First-principles data

Compound, System, Theory, Remark, Polarization switching barrier [meV per 4-atom cell]
SnS-structured monolayer GeS, "at +4% strain along the zigzag axis with the other axis held, uniform polarization reversal at fixed lattice", HSE06 on r²SCAN+rVV10 geometries, not checked against measurements; not at this method's own saddle, 514.06
SnS-structured monolayer GeSe, "at +2% strain along the zigzag axis with the other axis held, uniform polarization reversal at fixed lattice", DFT-PBEsol, not checked against measurements, 11.46
monolayer SnS in the SnS-type structure, "at +4% strain along the armchair axis with the other axis held, uniform polarization reversal at fixed lattice", HSE06 on r²SCAN+rVV10 geometries, not checked against measurements; not at this method's own saddle, 160.81
SnS-structured monolayer SnTe, "at -2% strain along the zigzag axis with the other axis held, uniform polarization reversal at fixed lattice", HSE06 on r²SCAN+rVV10 geometries, not checked against measurements; rough at this method's coarser settings; not at this method's own saddle, 14.38
SnS-structured monolayer SnSe, "ε_biaxial = +4%, homogeneous +P to −P switching, clamped cell", DFT-PBEsol, not checked against measurements, 5.81